{"compound": "double perovskite La2MgSnO6", "system": "evaluated at temperature T = 600 K", "method": "r2SCAN", "lattice thermal conductivity κL in the a direction [W/mK]": 2.6, "lattice thermal conductivity along the b axis [W/mK]": 2.3, "c-axis lattice thermal conductivity [W/mK]": 2.6}
{"compound": "rhombohedral CoZrF6", "system": "evaluated at temperature T = 300 K", "method": "r²SCAN+U", "lattice thermal conductivity [W/mK]": 2.7, "isotope-pure lattice thermal conductivity (LTC) [W/mK]": 2.7, "polycrystalline lattice thermal conductivity (100 nm grain size) [W/mK]": 2.5, "lattice thermal diffusivity [mm²/s]": 1.2, "CV per unit volume [MJ/(m³ K)]": 2.33, "heat-capacity-weighted anharmonic linewidth (% of frequency)": 4.5}
{"compound": "AgIrS2", "space_group": "P21/m", "system": "at 300 K", "method": "r2SCAN", "lattice thermal conductivity [W/mK]": 11, "isotope-pure lattice thermal conductivity (LTC) [W/mK]": 12, "polycrystalline lattice thermal conductivity (100 nm grain size) [W/mK]": 8.2, "lattice thermal diffusivity [mm²/s]": 6.1, "CV per unit volume [MJ/(m³ K)]": 1.87, "heat-capacity-weighted anharmonic linewidth (% of frequency)": 6.0}
{"compound": "hafnium titanium oxide Hf3TiO8", "space_group": "P-1, triclinic", "system": "evaluated at temperature T = 300 K", "method": "r2SCAN", "lattice thermal conductivity [W/mK]": 4.6, "isotope-pure lattice thermal conductivity (LTC) [W/mK]": 4.6, "polycrystalline lattice thermal conductivity (100 nm grain size) [W/mK]": 3.6, "lattice thermal diffusivity [mm²/s]": 1.6, "CV per unit volume [MJ/(m³ K)]": 2.79, "heat-capacity-weighted anharmonic linewidth (% of frequency)": 2.3}